Simulation summary

When substitutional Cl on the Se site (site 3 of 7) in Ga6In2Se7S (space group P3m1, #156) (1 in 21) is calculated with DFT-LDA (remark: doubtful: it includes the strain energy of another functional's geometry), the ΔE_sub is 0.52 eV. When the (100) surface of Cs2AuMnBr6 (space group I4/mmm) (11.6 Å film) is calculated with HISS, the net spin moment is 0.40 μB/atom. We ran DFT-LDA on neutral interstitial Cu in MoTiSeTe3 (space group P-1, #2) (24-atom cell, from the pure elements) (remark: doubtful: it includes the strain energy of another functional's geometry) and found that its E_f is 0.07 eV. We ran LAK on substitutional Se on the S site (site 2 of 3) in Y6SiS5 (space group C2/m, #12) (20% Se) and found that its density of electronic states g(E) within roughly 0.4 eV on either side of the Fermi level is 0.362 states/eV per atom. We ran HISS on Zn substituting for Co (site 1 of 3) in La2Co3NiSi4 (space group C222) (1 in 9) and found that its density of electronic states g(E) within roughly 0.4 eV on either side of the Fermi level is 0.252 states/eV per atom, its spin polarisation in the vicinity of the Fermi level is 3.71 % and its largest on-site spin moment is 1.922 μ_B. We ran DFT (r2SCAN) on WTi (space group Cmme, #67) and found that its average volume per atom is 16.4 Å^3/atom. When the (100) surface of TaRhSi (space group Pnma) (9.5 Å film) is calculated with hybrid DFT (HSE06) (remark: doubtful: it includes the strain energy of another functional's geometry), the E_surf is 3.29 J/m². We ran HSE12s on a (110) film of Ta3Ag2 (about 7 Å thick, with Au for the outermost Ag) and found that its calculated energy gap is 0.00 eV. When a neutral Sn-on-Se antisite defect (8-fold site) in a sheet of SnW2S4Se2 (27-atom cell, from the pure elements) is calculated with LAK (remark: doubtful: it includes the strain energy of another functional's geometry), the E_f is 1.96 eV. We ran DFT (r2SCAN) on ZnHgTe2 (space group I-42d, #122) and found that its a is 6.357 angstrom and its unit-cell parameter c is 12.58 angstrom. We ran hybrid DFT (HSE06) on a neutral Si-on-Ga antisite in BaCaGa2Si2 (space group P63/mmc) (36-atom cell) and found that its density of electronic states g(E) within roughly 0.4 eV on either side of the Fermi level is 0.307 states/eV per atom. We ran TM on AuTlThS3 (space group Cmcm, #63) and found that its lowest photon energy hν with α ≥ 10 μm⁻¹ is 2.359 eV, its R(589 nm) is 32.55 %, its refractive index at 589 nm is 3.654, its imaginary refractive index (589 nm) is 0.087, its refractive index at 193 nm is 1.990 and its imaginary refractive index (193 nm) is 1.677. We ran DFT (PBEsol) on Zn6La4MgCa (space group I4/mmm, #139) and found that its density of electronic states g(E) within roughly 0.4 eV on either side of the Fermi level is 0.797 states/eV per atom, its maximum phonon frequency at Γ (simulation cell) is 200.9 cm-1 and its energy relative to the composition-weighted average of CaLa2Zn3 and MgLa2Zn3 in their P4/mmm forms is -2.819 meV atom⁻¹. When a neutral Br interstitial in CsGeBrI2 (space group P1, #1) (30-atom cell) is calculated with hybrid DFT (HSE06), the calculated largest spacing between adjacent energy levels near the Fermi level is 1.099 eV and the calculated HOMO-LUMO gap is 0.000 eV. We ran hybrid DFT (HSE06) on CoTi3Si2 (space group Pnnm, #58) (remark: doubtful: it includes the strain energy of another functional's geometry) and found that its formation energy per atom is -0.64 eV per atom. When the (110) surface of CrPd4 (space group I4/m) (8.6 Å film) is calculated with MACE-MPA-0 (machine-learned potential) (remark: not the ground state), the E_surf is 1.72 J/m².